Simulation summary

| Compound | System | Method | Remark | Result |
|---|---|---|---|---|
| the gas-phase reaction MoOF4 + B(OH)(OSiH3)2 → MoO(OB(OSiH3)2)F3 + HF | second reactant: a molecular model of boron's hydroxyl; surface modeled: silica | transition-state theory with Eckart tunneling on r²SCAN-D4//ωB97X-D3(BJ) | not checked against measurements | log10 of the rate constant in cm³ molecule⁻¹ s⁻¹ (100 °C, high-pressure limit) -18.1; log10 of the rate constant in cm³ molecule⁻¹ s⁻¹ (200 °C, high-pressure limit) -17.5; log10 of the rate constant in cm³ molecule⁻¹ s⁻¹ (300 °C, high-pressure limit) -17.0; log10 of the rate constant in cm³ molecule⁻¹ s⁻¹ (400 °C, high-pressure limit) -16.7 |
| gaseous GaMe2(OH2) | name: aquadimethylgallium | PBE0-D3(BJ)//ωB97X-D3(BJ) | not checked against measurements | vertical ionization energy 6.34 eV; adiabatic ionization energy 5.07 eV; vertical electron affinity 0.26 eV; adiabatic electron affinity (the anion is in loosely held pieces) 1.11 eV; anion vertical detachment energy (the anion is in loosely held pieces) 1.64 eV |